Calculated properties

| compound | symmetry | method | remark | result |
|---|---|---|---|---|
| Ga3Co | Cmcm | r²SCAN | - | Co–Ga nearest-neighbor distance 2.46 Å |
| Cu3MnCr8Se16 | R3m | r²SCAN | - | V/N 20.3 Å^3/atom |
| Ca3Pt8Ga | R3m | r²SCAN | - | NN Pt–Pt separation 2.66 Å; Pt–Ga nearest-neighbor distance 2.69 Å; Ca–Pt nearest-neighbor distance 3.01 Å |
| AlGaAuCa | C2/m | r²SCAN | - | computed band gap 0.00 eV |
| ZnCu3Sr4 | Pmm2 | r²SCAN | - | average volume of strontium atoms by Bader partitioning 24.3 Å3; average volume of copper atoms by Bader partitioning 33.5 Å3; average volume of zinc atoms by Bader partitioning 35.1 Å3 |
| Al2PtPdBa | P4/nmm | r²SCAN | - | electronic DOS at the Fermi energy 0.56 per eV per atom |
| NiZr6Te2 | P-62m | r²SCAN | - | electric field gradient Vzz at Ni 2.20 ×10²¹ V/m²; nickel electric field gradient (EFG) asymmetry parameter 0.00; absolute value of the nuclear quadrupole coupling constant of nickel 8.63 MHz; highest Ni NQR frequency 4.31 MHz; electric field gradient Vzz at Te -5.56 ×10²¹ V/m²; tellurium electric field gradient (EFG) asymmetry parameter 0.00 |
| K3Ce3InSe8 | R-3m | r2SCAN+rVV10 | - | V/N 31.6 Å^3/atom |
| Co3ZrP2 | C2/m | r²SCAN | - | saturation magnetization 0.13 T; spin polarisation at the Fermi level 33 % |
| lanthanum niobate (LaNbO4) | Cmc21 | r²SCAN | - | a-axis electron effective mass 0.89 m_0; electron effective mass along the c axis 2.5 m_0; electron effective mass along [010] 3.5 m_0 |
| Ni2Fe3SbP6O24 | R3 | r2SCAN+U shifted to the HSE06 gap | - | refractive index at 589 nm (E ⊥ c) 1.78; refractive index along the c axis at 589 nm 1.79 |
| CuCsS3 | C2/c | r2SCAN+rVV10 | - | conduction-band effective mass 0.88 m_0 |
| Ir4CaGe2 | P42/mnm | r²SCAN | metallic, and in good metals electrons carry most of the heat | Pugh's ductility index (B/G) 2.58; longitudinal wave velocity 4.68 km s⁻¹; speed of sound (transverse waves) 2.37 km s⁻¹; vm 2.65 km s⁻¹; T_Debye 310 K; minimum lattice thermal conductivity 0.81 W/mK |
| C24H22ClNO3 | P1 | r2SCAN+rVV10 | - | enthalpy of formation -0.12 eV per atom |
| K5SbO5 | C2 | r2SCAN shifted to the HSE06 gap | - | absorption threshold for vertical transitions at α = 1 μm⁻¹ 3.44 eV; computed absorption onset relative to the band gap 0.58 eV; absorption threshold for vertical transitions at α = 10 μm⁻¹ 4.41 eV; direct optical absorption coefficient α at λ = 589 nm 0.00 per μm; maximum theoretical PV efficiency for a 0.5-micrometer-thick absorber (direct absorption only) 1.5 % |
| Al7Ni2Y3 | R-3m | r²SCAN | - | electronic DOS at the Fermi energy 0.45 per eV per atom |